Calculations on Au₂In₂SeS₃ (space group C2) with r2SCAN+rVV10 shifted to the HSE06 gap yield an index of refraction at 16° to the a-axis for a wavelength of 589 nm of 2.94, a real part of the refractive index for E ∥ b at 589 nm of 3.25 and a refractive index at 589 nm at 41° to the c axis of 3.56.
With r2SCAN+rVV10 shifted to the HSE06 gap, we obtain for C₈H₈Cl₂N₄Pd (space group P-1) an index of refraction at 45° to the a-axis for a wavelength of 589 nm of 1.75, a refractive index at 589 nm at 21° to the c axis of 1.96 and an index of refraction at 589 nm for polarization perpendicular to the ac-plane of 2.05.